Computed values

Ti-site Hf in tetragonal O3PbTi (best-case growth conditions for incorporation, μ_Hf = -6.42 eV and μ_Ti = -5.26 eV with the elemental standard states as zero) was studied in r2SCAN with HSE06 band edges (remark: not checked against measurements), where its defect formation energy at the valence band maximum (q = 0) equals 0.35 eV and its ΔHf (EF = E_VBM + Eg/2) equals 0.35 eV.